Calculated properties

- La-doped tetragonal (P42/nmc) ZrO2 with La on 6.25% of cation sites and compensating vacancies on 1.56% of O sites, relaxed lattice parameters and positions (zero stress), one Zr30La2O63 SQS, no configurational averaging: HSE06 on r²SCAN+rVV10 geometries (remark: not checked against measurements) computed band gap (counting any defect levels) 5.50 eV
- amorphous HfO2 on single-layer MoS2, Hf atom (bonded to 6 O at 2.05 to 2.23 Å; 2.4 Å from the defect's centre; 5.5 Å into the amorphous HfO2 from the interface) at an O vacancy (charge +2; 6.1 Å into the amorphous HfO2 from the interface) in a stack: r²SCAN ΔSCF on HSE06+D3(BJ) geometries (remark: atoms' shifts narrowly missed their lab check; one small model of the interface; includes a wider rearrangement of the stack; the frozen core made Hf's shifts 21% too large in test molecules) core-level Hf 4f binding-energy shift (relative to the same atom without the defect) 0.75 eV
- the reaction Ti(N(CH3)2)2(Cp)* → Ti(N(CH3)2)2* + (Cp)* on N/Ti-terminated TiN(100): optB88-vdW//rev-vdW-DF2 (remark: this method puts whole depositions too far uphill) reaction energy (each species adsorbed separately) 0.86 eV
- gas-phase dissociation Hf(iPr)(OMe)3⁺ → Hf(OMe)3 + iPr⁺: ωB97M-V//ωB97X-D3(BJ) (remark: not checked against measurements) dissociation energy at 0 K 2.94 eV
- single adatom of W on Ru(0001) with one quarter of its top-layer sites taken by Co: RPBE (remark: not checked against measurements; the added element's arrangement is assumed) hopping diffusion barrier in the easiest direction 0.731 eV
- HF-covered rutile TiO2(110) (3.5 HF/nm², initially bare), surface area of 1.15 nm² per cell: HSE06//r²SCAN+rVV10 (remark: a rebuilt layer, which a real surface needn't reach; sensitive to the slab's thickness) shift of the vacuum level from the unmodified surface (against the potential deep in the slab) 0.06 eV
- amorphous InGaZnO4, In atom (with a share of the trapped electrons; neighbours O at 2.13, 2.18, 2.22 and 2.23 Å; nearest metal Ga at 2.63 Å; 2.56 Å from the defect) at interstitial H (charge -1; as a hydroxyl; nearest metals Zn at 2.3 Å, Ga at 2.3 Å, In at 2.6 Å, Ga at 2.7 Å and Ga at 3.2 Å): LAK ΔSCF on r²SCAN geometries (remark: not checked against measurements; a learned potential made the glass; it may ionize in a larger cell; metals trap two of the electrons, and in HSE06 such forms are almost never as stable as charge +1; includes a lasting rearrangement of the glass; without the cell's charged background, about 0.2 eV higher per unit of positive charge) core-level In 3d binding-energy shift (relative to its element's mean in the defect-free film) -0.50 eV
- α-Al2O3(0001) (initially bare) after replacement of 5.1 O/nm² with 2 F per O, reaction O(surface) + 2 HF(g) → 2 F(surface) + H2O(g), surface area of 1.37 nm² per cell: rev-vdW-DF2//r²SCAN+rVV10 (remark: not checked against measurements) mean reaction energy (from zero up to this coverage) -2.43 eV, mean reaction energy (from 2.9 per nm² up to this coverage) -2.01 eV
- loss of one ligand from Mo(acac)2* to give Mo(acac)* + acac* on Mo(110), acac: acetylacetonate: RPBE//rev-vdW-DF2 (remark: only an estimate, as no saddle converged) activation barrier from the adsorbed reactant 1.47 eV
- wurtzite AlN co-doped with B (16.7% of cation sites) and Y (16.7% of cation sites), relaxed lattice parameters and positions (zero stress), one Al32B8Y8N48 SQS, no configurational averaging: r²SCAN+rVV10 (remark: not checked against measurements) lattice constant a 3.218 Å, lattice constant c 4.868 Å
- Al(CH3)2Cl2* + NiCl* → Al(CH3)Cl2* + Ni(CH3)Cl* step on the (110) surface of NiAl with mixed Al/Ni termination: r²SCAN+rVV10//rev-vdW-DF2 (remark: this method puts whole depositions too far uphill) reaction energy (each species adsorbed separately) -0.87 eV
- hydroxylated (101) surface of α-cristobalite SiO2, 4.9 OH nm⁻², all single silanols, reaction O-HfBr3* + H → O-HfBr2* + HBr (ligand's removal by a hydrogen atom; following O-H* + HfBr4 → O-HfBr3* + HBr; the grafted Hf is bonded to one O and one OH of the surface), A = 1.63 nm² per surface cell: r²SCAN+rVV10 Bader charge of the reacting Hf atom at the transition state 2.13 e, Bader charge of the reacting Br atom at the transition state -0.28 e, Bader charge of the reacting H atom at the transition state 0.09 e
- formation of MoO(NH)Cl* and H* from MoO(NH2)Cl* on the Mo/N-terminated β-Mo2N(001) slab: rev-vdW-DF2 N-H distance in the transition state (breaking bond) 1.40 Å, magnitude of the transition state's imaginary frequency (rigid slab) 1280 cm-1, net Bader charge on the adsorbate in the transition state -1.03 e, zero-point correction to the forward barrier -0.21 eV
- IrSi (Pnma, No. 62), Ir-rich by 0.2 at.%: RPBE + transition-state theory with r²SCAN vibrations (remark: the same calculation in r2SCAN missed its lab check on diffusion in compounds; the perfect crystal would probably distort at 0 K; a lower path may exist; the crystal distorts easily, so it may depend on the cell; may not be converged with the cell's size) Arrhenius activation energy at 300 °C of the net-transport (not tracer) diffusivity of whole formula units (along c) 2.27 eV, log10 of the net-transport (not tracer) diffusivity of whole formula units in cm²/s at 100 °C (along c) -36.2, log10 of the net-transport (not tracer) diffusivity of whole formula units in cm²/s at 300 °C (along c) -25.5, log10 of the net-transport (not tracer) diffusivity of whole formula units in cm²/s at 400 °C (along c) -22.5
- S substituting for Al at the coincidence interface of Al3Sc(111) with two sheets of graphene, substituting on the most compressed Al site, one solute atom per 0.87 nm², matched at 3:16 surface cells, rotated by 30°, graphene strained by 1.8% and 1.8%: r²SCAN+rVV10 (remark: not checked against measurements; an idealized interface, with no sites tried inside the graphene) segregation energy from a substitutional site in bulk Al3Sc (negative if bound) -0.87 eV
- amorphous Ga-Zn-O with Ga:Zn = 1:5, O atom (bonded to 1 Ga and 3 Zn at 1.85 to 2.09 Å), pristine, quenched model 1: r²SCAN with semicore states (remark: such values missed their lab check; a learned potential made the glass) quadrupole coupling C_Q of ¹⁷O 1.49 MHz
- C (Fd-3m), Cu on C's site, in its lowest form at each charge: DD-r²SCAN isotropic principal value of the elastic dipole (positive if it expands the crystal) (charge 0) 26.1 eV
- gas-phase reaction SnCl2 → SnCl + Cl: a collision-limit estimate on ωB97M(2)//PBE0-D3(BJ) (remark: not checked against measurements; spin-orbit coupling is treated only roughly) log10 of an upper bound on the high-pressure rate constant in s⁻¹ (200 °C) -26.1, log10 of an upper bound on the high-pressure rate constant in s⁻¹ (300 °C) -18.8, log10 of an upper bound on the high-pressure rate constant in s⁻¹ (400 °C) -13.6
- bulk solid phase of LaF3 (P-3c1), etch reaction LaF3(s) + 2 H2(g) → LaH2F(g) + 2 HF(g): r²SCAN+rVV10 overall reaction energy per atom removed 9.64 eV
- bcc W(110)/O (45.8 atoms/nm²)/bcc W(110) interface, bottom-to-top order, close-packed directions parallel: GGA-PBEsol (remark: the same calculation in r2SCAN missed its lab check; an idealized interface; the parted faces rebuild; a small or negative work is unsure; a lower structure may exist) work of separation (at the weakest cut) 0.00 J/m²
- clean Si(001)-2×1, strained by +1.5% in its plane, reaction Bi (adatom) + Si (top layer) → Bi (top layer) + Si (adatom) (incorporation of an adatom), 2.44 nm² cell: r²SCAN+rVV10 (remark: includes a change in the dimers' buckling and spins) mean length of the Bi atom's bonds to the host (as an adatom) 2.67 Å
- 4H-SiC, substitutional Pt impurity at the Si site (Pt_Si), 2b site, CN = 4 (C), d_avg = 1.89 Å: DD-RSH-CAM (remark: spin-orbit coupling matters here, and is left out; less sure for a partly filled d or f shell) transition level above valence band (-1/-2) 2.82 eV, transition level below conduction band (-1/-2) 0.52 eV
- polar orthorhombic (Pca21) ZrO2 with Co on 9.38% of the cation sites and compensating vacancies on 4.69% of the O sites, stress-free, one quasi-random Zr29Co3O61 cell: LDA (remark: not checked against measurements) lattice constant a 5.179 Å, lattice constant b 4.997 Å, lattice constant c 5.051 Å
- cyclo[C(CHCH)CHCHCHCH](ads) + O(ads) → cyclo[C(CHC)CHCHCHCH](ads) + OH(ads) on Co(0001): RPBE//rev-vdW-DF2 (remark: close to its periodic image, so may depend on the cell's size) activation barrier from the separately adsorbed reactants 1.35 eV